Relaxed structures from a DFT study of the reaction AlI3* → AlI2* + I* on Al/Ir-terminated IrAl(110) precovered with 9.8 F per nm²

They can include metastable forms and reference structures, such as a clean host or a free molecule. Learned potentials proposed many of the starting structures, and made any amorphous part.

A slab (Al32F10Ir32), relaxed in rev-vdW-DF2 with the first 32 atoms held:
74
Lattice="10.4141 0 0 -3.4714 9.8185 0 0 0 25" pbc="T T F"
Ir 0.868 1.227 6
Al 3.471 1.227 6
Ir 6.075 1.227 6
Al 8.678 1.227 6
Al 0 3.682 6
Ir 2.603 3.682 6
Al 5.207 3.682 6
Ir 7.81 3.682 6
Ir -0.868 6.136 6
Al 1.736 6.136 6
Ir 4.339 6.136 6
Al 6.943 6.136 6
Al -1.736 8.591 6
Ir 0.868 8.591 6
Al 3.471 8.591 6
Ir 6.075 8.591 6
Al 0 0 8.126
Ir 2.603 0 8.126
Al 5.207 0 8.126
Ir 7.81 0 8.126
Ir -0.868 2.455 8.126
Al 1.736 2.455 8.126
Ir 4.339 2.455 8.126
Al 6.943 2.455 8.126
Al -1.736 4.909 8.126
Ir 0.868 4.909 8.126
Al 3.471 4.909 8.126
Ir 6.075 4.909 8.126
Ir -2.603 7.364 8.126
Al 0 7.364 8.126
Ir 2.603 7.364 8.126
Al 5.207 7.364 8.126
Ir 6.074 1.229 10.197
Al 8.661 1.238 10.215
Al -0.02 3.677 10.217
Al 5.222 3.665 10.203
Ir 7.796 3.699 10.194
Ir -0.865 6.144 10.158
Ir 4.336 6.13 10.214
Al -1.721 8.589 10.206
Ir 0.876 8.592 10.177
Al 3.466 8.585 10.216
Ir 0.86 1.225 10.262
Al 3.484 1.244 10.252
Ir 2.577 3.691 10.259
Al 1.72 6.141 10.259
Al 6.955 6.12 10.251
Ir 6.091 8.58 10.251
Ir 7.738 0.096 12.191
Ir 9.55 2.409 12.166
Ir 4.325 2.574 12.186
Ir 5.994 4.916 12.181
Ir 0.569 5.011 12.205
Ir -2.403 7.265 12.175
Ir 2.587 7.401 12.206
Ir -0.708 9.682 12.177
Al 5.222 7.414 12.467
Al 1.734 2.373 12.569
Al 6.942 9.78 12.556
Al 1.744 9.804 12.71
Al 3.204 4.903 12.767
Al 0.081 7.381 13.079
Al 8.57 5.001 13.26
F 8.192 3.249 13.671
F 1.086 0.947 13.778
F 6.238 8.462 13.751
F 2.066 3.692 13.851
F 5.732 2.807 14
F 4.275 5.45 14.034
Al 6.95 1.545 14.183
F 5.525 0.362 14.46
F 0.365 7.567 14.721
F 8.401 5.603 14.816
F 7.863 1.381 15.554
